Simulation summary

When Al₄Cu₂NbW (space group C2, No. 5) is calculated with SOGGA (remark: doubtful: it includes the strain energy of another functional's geometry), the E_f is -0.1 eV per atom.
We ran DFT (PBEsol) on cubic perovskite KYbF3 (space group Pm-3m) (remark: without LO-TO splitting) and found that its highest-frequency Γ mode without LO–TO splitting is 413 1/cm.